Calculated properties

compound & space group & system & theory & remark & result \\
\hline
the reaction Rh(C2H4)(acac)* → Rh(acac)* + C2H4* on Rh(100) & - & acac: acetylacetonate & optB88-vdW//rev-vdW-DF2 & this method puts whole depositions too far uphill & reaction energy (each species adsorbed separately) 0.19 eV \\
gaseous AsH(NEtMe)2 & - & name: bis(ethylmethylamino)arsine & G0W0@ωB97X-D3(BJ)//ωB97X-D3(BJ) & - & binding energy of occupied level 13 (counted from the highest, with levels of like energy grouped) 18.3 eV; binding energy of occupied level 14 (counted from the highest, with levels of like energy grouped) 19.4 eV \\
monoclinic ZrO$_{2}$ & P2$_{1}$/c & Ga–F complex (Ga$_{Zr}$–F$_{i}$), in its lowest form at each charge & hybrid DFT (HSE06) & not checked against measurements & lowest principal value of the elastic dipole (positive if it expands the crystal) (charge 0) -8.3 eV; middle principal value of the elastic dipole (positive if it expands the crystal) (charge 0) 2.9 eV; highest principal value of the elastic dipole (positive if it expands the crystal) (charge 0) 10.1 eV \\
HfZrO4 & Pc & C on O's site next to W on Hf's site, polar orthorhombic phase, Hf and Zr in alternate (001) planes, charge -1, at a 3-fold site of O, C1 symmetry, local vibrational mode: the only one, mainly a stretch of W-C & DFT (r2SCAN) & its lab check passed, but had no case like this & isotope shift of the harmonic wavenumber (¹³C in place of ¹²C at the defect's C) -37.5 cm-1 \\